DFT results

HSE06 gives rhombohedral TiMgN2 (R-3m) (pressurized to 3 GPa) a volume of 9.5 Å³/atom.
optPBE-vdW predicts that monoclinic ZrMg2S3O (Cm) has a volume of 21.5 Å³/atom.